{"compound": "bare Co(0001)", "system": "surface Co atom (bonded to H and 9 Co, and to C of the adsorbate; level with the adsorbate-free surface's top heavy atom) beside intact adsorbed CoCp2, coverage 1.19 per nm²", "method": "RPBE ΔSCF on r²SCAN+rVV10 geometries", "remark": "its lab check passed, but had no case like this; partly dissociated, with a bond stretched by over 18%; at best metastable, as a reacted form is lower; about the mean of a spin-split line", "Co 2p3/2 CLS relative to the substrate component [eV]": -0.12}